{"compound": "hydroxylated α-cristobalite SiO2(101) (single silanols, 4.9 OH/nm²)", "system": "band of the O-H stretch of hydrogen-bonded OH bonded to Si (the lower in wavenumber of 2 such; one mode per cell) at the reacting site after the step O-SiMe3* + SiH(NMe2)3 → O-SiH(NMe2)2* + SiMe3(NMe2) (earlier: SiMe3(NMe2) binds at O-H and loses NMe2 as HNMe2), computational cell 1.6 nm² in area", "method": "rev-vdW-DF2", "remark": "such values missed their lab check in r2SCAN+rVV10; the product may have lower forms", "harmonic wavenumber [cm-1]": 2593}
{"compound": "α-Al2O3", "system": "tungsten in an interstitial position, charge +2, spin 1, about S6 symmetry, nucleus: Al with 6 O at 1.82 to 2.00 Å, 3.71 Å from the atom with the most spin, mean of 6 alike", "method": "PBEsol on HSE06 geometries", "quadrupole coupling eQVzz/h of ²⁷Al [MHz]": -3.01, "net spin on the atom (in its Voronoi cell) [electrons]": 0.003}
{"compound": "bare (111)-oriented platinum surface", "system": "O atom (bonded to C, and to Pt of the surface; accepting an H bond from O) of intact adsorbed hexafluoroacetylacetone (enol), surface coverage 0.94 nm⁻²", "method": "PBEsol ΔSCF on r2SCAN+rVV10 geometries", "remark": "not checked against measurements", "core-level O 1s binding-energy shift (relative to O bonded to C in gaseous Hhfac, after adding the adsorbate-free surface's work function) [eV]": -2.69}
{"compound": "a shorted capacitor of polar (Pca21) Hf0.5Zr0.5O2 (001) between Ag(110) electrodes", "system": "8 cation planes thick, ordered alloy, fcc Ag strained to fit the film, abrupt single-domain model, polarization counted from cubic fluorite", "method": "r2SCAN+rVV10", "remark": "not checked against measurements; the electrode is strained by up to 6.8%; an electrode reconstructed", "out-of-plane zero-field polarization of the structure in the film's middle (counted from cubic fluorite) [μC/cm²]": 49.8, "electric displacement field in the film's middle [μC/cm²]": 48.5, "out-of-plane strain in the film's middle (relative to the bulk at the same in-plane lattice) [%]": -0.1}